DFT results

crystal & symmetry & case & theory & calculated electronic band gap [eV] \\
\hline
MnFeCo3Ni3 & Cmmm, #65 & - & HSE06 hybrid DFT & 0.00 \\
CoPd2 & Cmcm & - & PBEsol+DMFT & 0.00 \\
AgCu2PTe4 & I-42m, #121 & - & SCAN & 0.00 \\
NaBaCoH6 & F-43m & +2.25% shear strain between [110] and [001] & r2SCAN meta-GGA & 2.42 \\
Lu2ZnPtO6 & C2/m, #12 & fixed La2ZnPtO6 cell & HSE12s & 3.44 \\
C6H10Cl4N4Pt & P-1 & at 1.5 GPa & HSE06+D3 & 3.87 \\
Sc5Sb4S & Immm & - & DFT (PBEsol) & 0.00 \\
PdMoO4 & P2/c, #13 & - & optB88-vdW & 0.00 \\
SrIrNi & Imma, #74 & -1.6% [100] uniaxial strain & DFT-LDA & 0.00 \\
NbAlCo & P6_3/mmc, #194 & - & HSE06 hybrid DFT & 0.00 \\
TiNbNi2Zn2 & P-3m1, #164 & biaxially strained by +1.5% in the (0001) plane & LDA (VWN) & 0.00 \\
ordered Mg0.25Zn0.75Se & P-4m2, #115 & - & HSE06 hybrid DFT & 2.60 \\